At the r2SCAN+U+rVV10 level, RbBe$_2$MnCl$_8$ (P$\bar{1}$) shows a μ_Mn of 3.90 μB.
According to r2SCAN+rVV10, Na$_3$Ti$_2$VTe$_6$ (C2/m) has a μ_Ti of 0.68 μB and a μ_V of 2.44 μB.
At the r2SCAN+rVV10 level, Rb$_6$AgCl$_8$ (R$\bar{3}$) shows a μ_Ag of 0.37 μB.
At the r2SCAN+rVV10 level, Rb$_4$RhSbBr$_{12}$ (P4/mmm) shows a μ_Rh of 0.08 μB.
At the r2SCAN+rVV10 level, KAg$_2$PuCl$_6$ (R$\bar{3}$) shows a μ_Pu of 4.71 μB.
At the r2SCAN+rVV10 level, K$_2$EuI$_4$ (Pbam) shows a μ_Eu of 6.93 μB.
According to r2SCAN, Fe$_3$Ni$_7$Pd$_2$ (C2/m) has a μ_Pd of 0.29 μB.
According to r2SCAN, HfZrCo$_2$ (P4/mmm) has a μ_Hf of -0.20 μB, a μ_Zr of -0.20 μB and a μ_Co of 1.46 μB.
At the r2SCAN+U level, Cs2KCrF6 (Fm-3m) shows a μ_Cr of 2.42 μB.
According to r2SCAN+U, KSrCrO$_4$ (Pnma) has a μ_Cr of 0.76 μB.
At the r2SCAN level, ScFe$_5$Al$_7$ (Imm2) shows a μ_Sc of -0.18 μB.
According to r2SCAN, MnFeRh4Al2 (P4/mmm) has a μ_Mn of 3.84 μB, a μ_Fe of 3.40 μB and a μ_Rh of 0.52 μB.
According to r2SCAN, ScZrAu$_2$Zn$_2$ (P$\bar{3}$m1) has a μ_Sc of 0.20 μB and a μ_Zr of 0.35 μB.
According to r2SCAN+U, cubic LaNiO$_3$ has a μ_Ni of 1.18 μB and a μ_O of -0.08 μB.
According to r2SCAN, Li4Ag3CaF12 (Im-3) has a μ_Ag of 0.57 μB and a μ_F of 0.10 μB.
At the r2SCAN+rVV10 level, C$_{10}$H$_{16}$CoN$_2$O$_4$S$_4$ (P2$_1$/c) shows a μ_Co of 2.50 μB.